Crystal & System & Theory & Remark & E_ads (negative for stable adsorption) [eV] \\
\hline
Hf(NEt2)4 adsorbed on amorphous SiO2 with 2.1 OSiMe3 and 2.1 OH per nm² & adsorbed without dissociation, 0.69/nm² & rev-vdW-DF2//r2SCAN+rVV10 & not checked against measurements; one small patch, and a learned potential made the glass; the surface is metastable, as it has a lower form & -0.83 \\